Task: estimate the DFT-r2SCAN result for Mg solute at the Σ3 (112)[1-10] STGB in fcc Rh (one solute atom per 0.71 nm²) (remark: not checked against measurements).
Answer: E_seg^FS (substitutional site in bulk Rh → most stable site on either fracture surface, negative = bound) -0.93 eV

Q: What does LAK on r2SCAN geometries give for GaAs (F-43m) with Zn on 3.7% of the Ga sites (8.1×10²⁰ cm⁻³) (periodic array of neutral dopants, at the undoped r2SCAN lattice, no spin-orbit coupling) (remark: not checked against measurements)?
A: The number of valence-band holes per acceptor is 1.

Q: What does r2SCAN on r2SCAN+rVV10 geometries give for intact adsorbed GaCl3 on InGaZnO4 (amorphous, bare surface) (coverage 0.86 per nm²) (remark: one small patch, and a learned potential made the glass; partly dissociated, with a bond stretched by over 18%)?
A: The adsorbate-induced vacuum level shift relative to the adsorbate-free surface is 0.46 eV.

Q: What does DFT-r2SCAN give for the V_O–F_O center in alpha-quartz silica (charge -1)?
A: The Bader charge on a single O atom at 4.0 Å from the defect centre is -1.62 e, the Bader charge on a single O atom at 4.3 Å from the defect centre is -1.62 e, the average Bader charge of 2 O atoms 4.4 Å from the defect center is -1.62 e and the Bader charge on a single O atom at 5.2 Å from the defect centre is -1.62 e.

Q: What does rev-vdW-DF2 give for Mo(CO)2/MoSi2(10-11) (hexagonal phase, Si termination) (remark: the surface itself rearranges)?
A: The minimum adsorbate–surface Mo–Si distance is 2.40 Å, the shortest Mo_ads–Mo_surf distance is 2.69 Å, the Mo-C bond length of the adsorbed species is 2.01 Å and the longest C–O bond in the adsorbed species is 1.17 Å.

Q: What does r2SCAN-D4//ωB97X-D3(BJ) give for the gas-phase dissociative electron attachment e⁻ + triaz → (CH3)2CHNN + NiPr⁻ (parent molecule: the neutral radical of the 1,3-diisopropyltriazenido ligand) (remark: not checked against measurements)?
A: The 0 K thermochemical threshold energy is 1.49 eV.

Task: estimate the ωB97M-V//ωB97X-D3(BJ) result for the gas-phase dissociative ionization e⁻ + SbHMe → SbH⁺ + CH3 + 2 e⁻ (remark: not checked against measurements).
Answer: 0 K thermochemical threshold energy 10.81 eV

Q: What does rev-vdW-DF2 give for the surface reaction CHCHCHCCH_ads → CHCHCH_ads + CHC_ads on TaSi2(10-12), Si termination (remark: this method missed its lab check)?
A: The reaction barrier measured from the adsorbed reactant is 1.29 eV.

Task: estimate the r2SCAN+rVV10 result for one Hf atom on free-standing monolayer 1H-MoS2 with O in place of one S of the upper face (remark: not checked against measurements; from below, a trap on the path costs more to leave; assumes that the spin changes freely).
Answer: energy barrier for penetration through the sheet from above, measured from the landing site 2.77 eV and activation energy for passing through the sheet from below, starting from the landing site 1.09 eV

Q: What does RPBE//r2SCAN+rVV10 give for the reaction SiHCl(g) + H* → SiH2Cl* (insertion in a surface bond) at a surface C atom at a step's edge on stepped H-terminated 4H-SiC(0001) surface with bilayer-high steps (2.62 nm² cell) (remark: not checked against measurements)?
A: The reactant adsorption energy (negative if bound) is -0.17 eV and the reaction energy relative to the separated reactants is -1.00 eV.

Q: What does LAK give for LuZn3 (space group Pnma, no. 62) (r2SCAN structure, axes b < a < c)?
A: The mean Fermi velocity v_F is 6.02 ×10⁵ m/s.

Q: What does r2SCAN+rVV10 give for wurtzite AlN with Sc on 33.3% of the cation sites ((0001) film at +3% biaxial strain, one quasi-random Al32Sc16N48 cell, lowest unconstrained path found for polarization reversal in 48 formula units) (remark: not checked against measurements)?
A: The energy barrier to polarisation reversal, ΔE_b is 39.9 meV per formula unit.

Task: estimate the r2SCAN with a full core hole result for an O atom (of a hydroxyl; neighbours In at 2.17 Å (which has 6 O), In at 2.35 Å (6 O); H at 0.995 Å; 0.99 Å from the defect) at interstitial H (charge +1; as a hydroxyl; nearest metals In at 2.4 Å, In at 2.4 Å, In at 2.8 Å, In at 2.9 Å and In at 3.3 Å) in am-In2O3 (remark: such values missed their lab check; a learned potential made the glass).
Answer: oxygen K-edge absorption threshold shift ΔE relative to the same atom in the absence of the defect 1.62 eV and O K-edge absorption centroid shift relative to the same atom without the defect 1.51 eV

Q: What does transition-state theory on rev-vdW-DF2//r2SCAN+rVV10 give for the reaction N-H* + MoF6 → N-MoF5* + HF on amorphous Si2N2O surface terminated with 1.7 NH2, 3.4 OH and 3.4 NH groups per nm² (1.18 nm² cell, gas at 10 Pa) (remark: this method missed its lab check on sticking probabilities; includes a surface proton's move; its edge-sharing tetrahedra may be unusually reactive; one patch of a glass that a learned potential made; the slab has a lower form; with estimated vibrations)?
A: The log10 of the rate constant from the adsorbed state in s⁻¹ at 250 °C is 3.5.

Task: estimate the ωB97M-V/SMD//B3LYP-D4 result for the second transition state in the aqueous cleavage of the Hf-O bond of Hf(OH)3-OZr(OH)3 (a cluster model of doped or mixed HfO2) by HF (3 further explicit waters, etchant at 1 mol/L, a path on which the metal first binds the new group; at this point: Hf-O breaks).
Answer: Wiberg bond order between the central Hf and the leaving O 0.05, intrinsic atomic orbital partial charge on the central hafnium atom 1.80 e and IAO-derived partial atomic charge on the O being displaced -0.85 e

Q: What does DFT-r2SCAN give for an H atom (neighbours In at 1.94 Å (which has 5 O), In at 2.09 Å (5 O); nearest O at 2.64 and 2.72 Å) at an O vacancy holding two H (charge +2; as one H on metal and a hydroxyl; the missing O was bonded to 3 In and 1 Zn; nearest metals In at 2.0 Å, Zn at 2.1 Å, In at 2.3 Å, In at 2.7 Å and Ga at 3.1 Å) in amorphous In-Ga-Zn-O (In:Ga:Zn = 4:2:3) (remark: such values missed their lab check, which had only other elements; a learned potential made the glass)?
A: The ²H quadrupole coupling C_Q (eQV_zz/h) is -0.026 MHz and the quadrupolar asymmetry is 0.79.